interstitial As at the Σ5 (310)[001] symmetric tilt grain boundary in diamond-cubic Si, most stable site, charge 0, one solute atom per 0.94 nm²
functional: r2SCAN
shortest As-Si distance from the solute: 2.28 Å
Bader charge of the As solute: -0.95 e
Hirshfeld magnetic moment of the As solute: 0.32 μB
Voronoi volume of the As solute: 21.2 Å³

As substituting for Si at the coincidence interface of tetragonal MoSi2(110) with Si-terminated 3C-SiC(111), most stable site, one solute atom per 0.71 nm², matched at 4:9 surface cells, rotated by 0.1°, SiC strained by -2% and -2.3%
functional: r2SCAN
remark: an idealized interface, with no sites tried inside the SiC
shortest As-Si distance from the solute: 2.34 Å
shortest As-Mo distance from the solute: 2.61 Å
Bader charge of the As solute: -0.79 e
Voronoi volume of the As solute: 15.0 Å³